Simulation summary

| formula | space group | case | method | remark | γ_surf [J/m²] |
|---|---|---|---|---|---|
| orthorhombic FePtNi2 (110) | Pmmm, no. 47 | film 4.1 angstroms in thickness | PET-OMat-S (machine-learned potential) | - | 1.78 |
| orthorhombic Nb2W (001) | Fmmm, no. 69 | film 20.6 angstroms in thickness | PET-MAD-S 1.6 (machine-learned potential) | - | 2.14 |
| orthorhombic Mn2AuAl (110) | Pmmm, no. 47 | film 6.7 angstroms in thickness | PET-OMat-S (machine-learned potential) | - | 1.23 |
| L12 TaCo3 (111) | - | film 4.1 angstroms in thickness | DFT (LDA) | doubtful: it includes the strain energy of another functional's geometry | 3.11 |
| orthorhombic YScInN3 (010) | Imm2, no. 44 | film 7.1 angstroms in thickness | PET-OMat-S (machine-learned potential) | - | 0.88 |